Within DFT-PBEsol, orthorhombic dilithium disulfide (LiS) [Fmmm] is found to have an electron effective mass m* of 0.56 m_0.
Within rVV10, a 2D slab of rhombohedral titanium(II) chloride (TiCl2) [R3m] (3L) is found to have an electron effective mass m* of 1.47 m_0.
triclinic Na4MoN2S2 [P-1] was studied in DFT-r2SCAN (remark: doubtful), where its electron effective mass m* equals 2.45 m_0.
orthorhombic MgTeMoO6 [P21212] was studied in r2SCAN+rVV10 (remark: doubtful), where its electron effective mass m* equals 1.60 m_0.
Within DFT-r2SCAN, monoclinic Ge4SeTe3 [P2/c] is found to have an electron effective mass m* of 0.08 m_0.
CaCu3Si3GeO12 [R-3] was studied in DFT-r2SCAN (remark: doubtful), where its electron effective mass m* equals 5.99 m_0.
Within BEEF-vdW, orthorhombic SrSn2Te3 [Immm] is found to have an electron effective mass m* of 0.14 m_0.
Within AM05, spinel tritin tetranitride is found to have an electron effective mass m* of 0.10 m_0.
V3PO7 [R3m] was studied in DFT-r2SCAN (remark: doubtful), where its electron effective mass m* equals 2.69 m_0.
Within rev-vdW-DF2, trigonal SnPt2Se6 [P-31m] (remark: doubtful) is found to have an electron effective mass m* of 0.56 m_0.
A sheet of GaSF [Pnnm] (2 layers) was studied in r2SCAN+D3(BJ), where its electron effective mass m* equals 0.33 m_0.
A 2D slab of monoclinic In2Ga2SSe3 [Pm] (1 monolayer) was studied in PBEsol+D3(BJ), where its electron effective mass m* equals 0.20 m_0.
A sheet of YPSe4 [P-1] (1 layer) was studied in rVV10, where its electron effective mass m* equals 0.85 m_0.
Cd2ZrO4 [P4322] was studied in DFT-PBEsol, where its electron effective mass m* equals 0.33 m_0.
Within LAK, tetragonal yttrium vanadate (YVO4) [I41/amd] is found to have an electron effective mass m* of 1.17 m_0.
In2Sb4Te9 [Cm] was studied in HSE06+D3, where its electron effective mass m* equals 0.20 m_0.